DFT results

According to r2SCAN, Ti₂IrPdAl₂ in P6̄m2, #187 has an ε″ (interband, 0.5 eV) of 92, an ε″ (interband, 0.75 eV) of 71, an ε″ (interband, 1 eV) of 42, an ε″ (interband, 1.25 eV) of 31, an ε″ (interband, 1.5 eV) of 26 and an ε″ (interband, 2 eV) of 23. According to r2SCAN, Rh7Pt3 in C2/m has an ε″ (interband, 3 eV) of 14 and an ε″ (interband, 5 eV) of 3.9. According to r2SCAN, Au4BiSb3 in Pm-3m has an ε″ (interband, 0.5 eV) of 59, an ε″ (interband, 0.75 eV) of 25, an ε″ (interband, 1 eV) of 22, an ε″ (interband, 1.25 eV) of 24, an ε″ (interband, 1.5 eV) of 22 and an ε″ (interband, 2 eV) of 21. At the r2SCAN level, Mo₂PtC in P3̄m1, #164 shows an ε″ (interband, 0.5 eV) of 48, an ε″ (interband, 0.75 eV) of 44, an ε″ (interband, 1 eV) of 39, an ε″ (interband, 1.25 eV) of 40, an ε″ (interband, 1.5 eV) of 35 and an ε″ (interband, 2 eV) of 23.